First-principles data

Ru(0001), with a quarter layer of O in hcp hollows (2×2) versus methylated amorphous SiO2 (a model of SiOCH), with 2.8 Si-CH3 and 1.4 OH per nm², initial uptake of bis(ethylcyclopentadienyl)ruthenium with no inhibitor, gas-phase precursor at a pressure of 10 Pa; transition-state theory on optB88-vdW//r²SCAN+rVV10 (no better than guessing on published processes) (remark: r2SCAN+rVV10 missed its lab check on sticking probabilities; first steps on ideal surfaces, not a film's selectivity; one patch of a glass that a learned potential made; the limits are for a further step that takes 1 s or no time; the slab may have a lower form; this approach missed its lab check on selectivity; uptake on O-covered Ru may be too high; uptake on SiOCH may be too high); lower limit of log10 of the uptake rate on O-covered Ru over that on SiOCH (150 °C): 14.4; upper limit of log10 of the uptake rate on O-covered Ru over that on SiOCH (150 °C): 18.1